Co2Pt2Ni3 (R-3m), (11-20) surface plane, t_film = 6.5 Å; DFT (PBEsol); calculated band gap: 0.00 eV
Hf4ON4 (I4/m); DFT (r2SCAN); calculated band gap: 0.00 eV
TaVSn2Se8 (P-1); r2SCAN+D3(BJ); calculated band gap: 0.00 eV
ordered Sr2PCl0.5Br0.5 (P2/m); v2-sregTM; calculated band gap: 1.59 eV
BaLaSi2 (Cmcm), (100) surface plane, t_film = 9.1 Å; hybrid DFT (HSE06); calculated band gap: 0.00 eV
VW2Si6 (C222), (001) surface plane, t_film = 19.3 Å; hybrid DFT (HSE06); calculated band gap: 0.00 eV
TiPtSe2Te2 (Cm); PBEsol+DMFT; calculated band gap: 0.00 eV
Sc3GaO (P6_3/mmc); HSEsol; calculated band gap: 0.00 eV
IrAu5 (P-1); hybrid DFT (HSE06); calculated band gap: 0.00 eV
Sc3Sn5 (P-62m); DFT (PBEsol); calculated band gap: 0.00 eV
GaIn5P3Sb3 (Pmm2); hybrid DFT (HSE06); calculated band gap: 0.29 eV
Pd7CuAs2 (I4/mmm); HSEsol; calculated band gap: 0.00 eV